Q: What does optB88-vdW//r2SCAN+rVV10 give for RuO4 adsorbed on a full inhibitor layer of butyltrihydroxysilane (bound by Si(nBu)(OH)3 → SiC4H11O3* + ½ H2; 5.6 per nm²) on bare (100) face of TiN (1.78 nm² periodic slab model) (remark: not checked against measurements)?
A: The molecular adsorption energy (negative if bound) is -0.63 eV.